Calculated properties

In2GaAlO4 (P-3m1), neutral O vacancy (next to 3 Ga), 32-atom cell by PBEsol -> average nearest-neighbor outward relaxation at the defect site 0.042 Å, maximum displacement of a host atom from its unrelaxed position 0.254 Å
BaPbZr2O6 (Pmm2), neutral O vacancy (6-fold site), 30-atom cell by PBEsol -> average nearest-neighbor outward relaxation at the defect site 0.114 Å, maximum displacement of a host atom from its unrelaxed position 0.492 Å
ordered InP0.2As0.4Sb0.4 (Cm, monoclinic), neutral As vacancy (VAs) (site 2 of 2), 30-atom cell by PBEsol -> average nearest-neighbor outward relaxation at the defect site -0.379 Å, maximum displacement of a host atom from its unrelaxed position 1.108 Å
In5AlSb6 (indium aluminum antimonide) (Pmm2, orthorhombic), neutral Sb vacancy (VSb) (site 2 of 4), 24-atom cell by PBEsol -> average nearest-neighbor outward relaxation at the defect site -0.140 Å, maximum displacement of a host atom from its unrelaxed position 0.648 Å